DFT (r2SCAN) gives a Si dangling bond (backed by two Si and one O) near the interface of HfO2 on Si(001) (0.4 Å into the Si from interface 1, the upper (001) face of Si against HfO2, total charge 0, reaction: Si• + HF → Si-F + H) (remark: one path at one site in one model; the released atom ends up bonded, not free; an end point may not be fully relaxed; more than one step, with one saddle converged; the reactants have a lower arrangement; only H's modes are counted; not checked against measurements) a ΔE_ZPE‡ (forward, H) of -0.029 eV, a ZPE correction to the forward barrier (D) of -0.020 eV, a zero-point vibrational energy correction to the reverse activation barrier, ordinary hydrogen (¹H) of 0.074 eV, a zero-point correction to the reverse barrier with deuterium of 0.052 eV, a reaction ZPE change, products minus reactants, with ¹H of -0.102 eV and a ZPE(final state) − ZPE(initial state), D isotope of -0.072 eV.
DFT (r2SCAN) gives a Si dangling bond (three O back bonds) near the SiO₂/Si(001) interface (model 3) (3.6 Å into the amorphous SiO2 from interface 2, total charge 0, reaction: Si-H + HF → Si-F + H2) (remark: one path at one site in one model; more than one step, with one saddle converged; only H's modes are counted; not checked against measurements) a ΔE_ZPE‡ (forward, H) of -0.140 eV, a ZPE correction to the forward barrier (D) of -0.099 eV, a zero-point vibrational energy correction to the reverse activation barrier, ordinary hydrogen (¹H) of 0.047 eV, a zero-point correction to the reverse barrier with deuterium of 0.033 eV, a reaction ZPE change, products minus reactants, with ¹H of -0.187 eV and a ZPE(final state) − ZPE(initial state), D isotope of -0.132 eV.